Simulation summary

r²SCAN+rVV10 predicts that polar orthorhombic (Pca2_1) Hf0.5Zr0.5O2, Ge on 3.12% of cation sites, uncompensated O vacancies on 1.56% of O sites (zero stress, one Zr16Hf15GeO63 SQS supercell, coherent switching, oxygen moving across the cation planes, Pbcm pathway) (remark: not checked against measurements) has an activation barrier for ferroelectric switching of 143.7 meV per formula unit, an E_reversed − E_initial (dopants fixed in place) of 1.3 meV per formula unit and a half of the polarisation reversal 2P_s along the c-axis of 69.0 μC cm⁻². r²SCAN gives Pca21-phase HfO2 doped with 12.5% La and 6.25% Ce (cation-site basis) and containing 3.12% compensating O vacancies (O-site basis) (fully relaxed, one Hf26La4Ce2O62 SQS, lowest unconstrained polarization switching pathway found for 32 f.u.) (remark: not checked against measurements; the polar phase is strongly distorted) an activation barrier for ferroelectric switching of 19.9 meV per formula unit. r²SCAN+rVV10 gives Ce-doped polar orthorhombic Hf0.5Zr0.5O2 (Pca2₁) with Ce on 12.5% of cation sites (fully relaxed, one Hf14Zr14Ce4O64 SQS, lowest unconstrained polarization switching pathway found for 32 f.u.) (remark: not checked against measurements; may be too low; the saddle is unconfirmed) an activation barrier for ferroelectric switching of 37.8 meV per formula unit. GGA-PBEsol gives Ce-doped polar orthorhombic HfO2 (Pca2₁) with Ce on 9.38% of cation sites (zero stress, single Hf29Ce3O64 SQS cell, homogeneous polarization switching with polar and spacer layers interchanged) (remark: not checked against measurements; another path to the same state is lower) an activation barrier for ferroelectric switching of 77.2 meV per formula unit. r²SCAN+rVV10 predicts that Ga-doped wurtzite Al0.83Sc0.17N with Ga on 50% of cation sites (fully relaxed, one Ga24Al16Sc8N48 SQS, lowest unconstrained polarization switching pathway found for 48 f.u.) (remark: not checked against measurements) has an activation barrier for ferroelectric switching of 94.4 meV per formula unit. r²SCAN+rVV10 predicts that B-doped wurtzite Al0.67Sc0.33N with B on 8.33% of cation sites ((0001) film, ε_xx = ε_yy = -3%, single SQS cell (Al28Sc16B4N48), lowest unconstrained switching pathway found, 48 f.u. switched) (remark: not checked against measurements) has an activation barrier for ferroelectric switching of 39.4 meV per formula unit. HSE06 on r²SCAN+rVV10 geometries predicts that polar orthorhombic (Pca21) ZrO2 with Ce on 6.25% of the cation sites ((001) film at +1% biaxial strain, one quasi-random Zr30Ce2O64 cell, uniform polarization reversal with oxygen crossing the cation planes, through Pbcm) (remark: not checked against measurements) has an activation barrier for ferroelectric switching of 172.9 meV per formula unit. r²SCAN+rVV10 predicts that Lu,Ta-codoped polar orthorhombic HfO2 (Pca2₁) with 12.5% Lu and 12.5% Ta on the cation sites (fully relaxed, one Hf24Lu4Ta4O64 SQS, lowest unconstrained polarization switching pathway found for 32 f.u.) (remark: not checked against measurements) has an activation barrier for ferroelectric switching of 51.2 meV per formula unit. LDA predicts that polar orthorhombic Hf0.25Zr0.75O2 (S.G. 29, Pca21), 1.56% O site vacancies, uncompensated (0 GPa, one Zr24Hf8O63 quasirandom supercell, spatially uniform +P to −P switching, tetragonal pathway) (remark: not checked against measurements) has an activation barrier for ferroelectric switching of 47.4 meV per formula unit, an E_reversed − E_initial (dopants fixed in place) of 0.9 meV per formula unit and a half of the polarisation reversal 2P_s along the c-axis of 57.7 μC cm⁻². LDA predicts that zinc-doped Hf0.5Zr0.5O2 in the polar Pca2_1 phase, Zn on 3.12% of cation sites with compensating V_O on 1.56% of O sites (0 GPa, one Zr16Hf15ZnO63 quasirandom supercell, spatially uniform +P to −P switching, tetragonal pathway) (remark: not checked against measurements) has an activation barrier for ferroelectric switching of 40.5 meV per formula unit, an E_reversed − E_initial (dopants fixed in place) of 9.2 meV per formula unit and a half of the polarisation reversal 2P_s along the c-axis of 52.0 μC cm⁻². LDA gives wurtzite Al0.75Sc0.25N with Zn on 4.17% of the cation sites and O on 4.17% of the anion sites (σ = 0, Al34Sc12Zn2N46O2 SQS (one configuration), homogeneous P reversal, wurtzite → h-BN-like → inverted wurtzite) (remark: not checked against measurements) an activation barrier for ferroelectric switching of 93.8 meV per formula unit and an E_reversed − E_initial (dopants fixed in place) of 9.1 meV per formula unit. LDA gives Hf0.5Zr0.5O2 (polar orthorhombic, No. 29) doped with Ga on 6.25% of cation sites and F on 3.12% of anion sites (fully relaxed, one Hf15Zr15Ga2O62F2 SQS, lowest unconstrained polarization switching pathway found for 32 f.u.) (remark: not checked against measurements) an activation barrier for ferroelectric switching of 42.7 meV per formula unit.